NaNbTe2 (space group R3m) | an independent-particle absorption spectrum (r²SCAN+rVV10, shifted to G0W0's gap) (remark: on G0W0's gap) | 1064 nm birefringence 2.214 | index of refraction n for 1064 nm light 4.81